Simulation summary

We ran PBEsol ΔSCF on r2SCAN+rVV10 geometries on a surface Ga atom (bonded to 4 O; 1.6 Å below the adsorbate-free surface's top heavy atom) beside the adsorbed product of the step O-ZnEt* + H2O → O-Zn(OH)* + C2H6 (earlier: ZnEt2 binds at O-H and loses Et as C2H6) on amorphous InGaZnO₄ surface at a coverage of 6.9 OH per nm² (coverage 0.86 per nm²) (remark: its lab check passed, but had no case like this; one small patch, and a learned potential made the glass; the surface is metastable, as it has a lower form; the product may have lower forms) and found that its Ga 2p3/2 relative binding energy (substrate line set to zero) is 0.54 eV.
When bond breaking in a free ZrI molecule to give neutral Zr and I atoms is calculated with B2GP-PLYP-D3(BJ)//ωB97X-D3(BJ) (remark: not checked against measurements; includes a large, rough spin-orbit shift; a ground state's spin is unsure; an atom's spin-orbit lowering may be too small), the bond strength (BDE, 0 K) is 3.32 eV.
When the reaction between surface-bound Ta(NH)I and one hydrogen adatom to give Ta(NH) and HI, both adsorbed, on the N-terminated (101̄1) face of epsilon-phase TaN is calculated with rev-vdW-DF2 (remark: this method puts whole depositions too far uphill), the Δ_rE for separately adsorbed species is 2.56 eV.
When Cu on Zr's site in amorphous Zr61Ni39 (mean over sites) is calculated with r2SCAN (remark: a learned potential made the glass), the net atomic charge of Cu from Bader analysis is -0.48 e, the volume of the Bader basin of Cu is 16.3 Å³, the atomic magnetic moment of Cu is 0.0 Bohr magnetons and the nearest-neighbor distance of Cu is 2.50 Å.